Calculated properties

Formula; Symmetry; Functional; Remark; Bi₂Te₃–Sb₂Te₃ mixing energy (R3m endmembers as reference) [meV atom⁻¹]
monoclinic BiSb₃Te₆; Cm, monoclinic; LDA; doubtful: it includes the strain energy of another functional's geometry; 1.401